First-principles data

| compound | system | method | remark | total electron-impact ionization cross section at 100 eV [Å²] | total electron-impact ionization cross section at 200 eV [Å²] | total electron-impact ionization cross section at 500 eV [Å²] | total electron-impact ionization cross section at 1000 eV [Å²] |
|---|---|---|---|---|---|---|---|
| gaseous MnOBr | name: bromooxomanganese | binary-encounter-Bethe (BEB) theory on G0W0 levels//ωB97X-D3(BJ) | not checked against measurements; spin-contaminated | 9.00 | 7.43 | 4.58 | 2.84 |
| gaseous YCl3(PMe3) | name: trichloro(trimethylphosphine)yttrium | binary-encounter-Bethe (BEB) theory on G0W0 levels//ωB97X-D3(BJ) | not checked against measurements | 26.7 | 20.5 | 11.7 | 7.01 |
| gaseous SiH3(OtBu) | name: (tert-butoxy)silane | binary-encounter-Bethe (BEB) theory on G0W0 levels//ωB97X-D3(BJ) | not checked against measurements | 16.8 | 13.3 | 7.76 | 4.69 |
| gaseous TaO2F | name: fluorodioxotantalum | binary-encounter-Bethe (BEB) theory on G0W0 levels//ωB97X-D3(BJ) | not checked against measurements | 8.95 | 7.74 | 4.88 | 3.05 |
| gaseous MoH2Cl4 | name: tetrachlorodihydridomolybdenum | binary-encounter-Bethe (BEB) theory on G0W0 levels//ωB97X-D3(BJ) | not checked against measurements | 18.8 | 14.5 | 8.36 | 5.02 |
| gaseous IrO2F2 | name: difluorodioxoiridium | binary-encounter-Bethe (BEB) theory on G0W0 levels//ωB97X-D3(BJ) | not checked against measurements | 10.0 | 8.99 | 5.83 | 3.69 |
| gaseous CF2ClI | name: chlorodifluoroiodomethane | binary-encounter-Bethe (BEB) theory on G0W0 levels//ωB97X-D3(BJ) | not checked against measurements | 11.5 | 9.35 | 5.61 | 3.44 |
| gaseous SiMe3(OMe) | name: methoxytrimethylsilane | binary-encounter-Bethe (BEB) theory on G0W0 levels//ωB97X-D3(BJ) | not checked against measurements | 17.1 | 13.5 | 7.87 | 4.76 |
| gaseous AlMe3 | name: trimethylaluminium (TMA) | binary-encounter-Bethe (BEB) theory on G0W0 levels//ωB97X-D3(BJ) | not checked against measurements | 12.6 | 9.62 | 5.47 | 3.27 |
| gaseous TaClBr4 | name: tetrabromochlorotantalum | binary-encounter-Bethe (BEB) theory on G0W0 levels//ωB97X-D3(BJ) | not checked against measurements | 23.2 | 17.5 | 9.83 | 5.85 |
| gaseous BCl3(NMe3) | name: trichloro(trimethylamine)boron | binary-encounter-Bethe (BEB) theory on G0W0 levels//ωB97X-D3(BJ) | not checked against measurements | 22.6 | 17.6 | 10.2 | 6.12 |
| gaseous BCl2(OSiMe3) | name: dichloro(trimethylsiloxy)borane | binary-encounter-Bethe (BEB) theory on G0W0 levels//ωB97X-D3(BJ) | not checked against measurements | 21.5 | 16.9 | 9.79 | 5.90 |